First-principles data

Within r2SCAN, InSn (010) in #12 (6.7 Å slab) (remark: doubtful) is found to have an average DOS within approximately ±0.2 eV of the Fermi level of 0.437 states/eV per atom.
Within LDA, NbTa2C3 (001) in #71 (4.7 Å slab) is found to have an average DOS within approximately ±0.2 eV of the Fermi level of 0.682 states/eV per atom.